Computed values

[r²SCAN+D3(BJ)-ATM] Ga8AsSb7 [Amm2, No. 38], V_Ga^{0} (site 2 of 5), 32-atom cell, from the pure elements (remark: doubtful: it includes the strain energy of another functional's geometry): defect formation energy = 2.46 eV
[DFT-r2SCAN] BaSe2S [P-421m, No. 113], (100) surface plane, 10.6 Å film: electron affinity = 3.86 eV